[r2SCAN with independent particles and HSE06's gap, at 470 nm] double perovskite TaDySr2O6, gap: HSE06, wavelength: 470, thickness: 500 (remark: 4f levels left out): real part of the refractive index at 470 nm (provided the direct gap exceeds the photon energy) = 2.015, Δn at 470 nm (for hν < direct E_g) = 0.011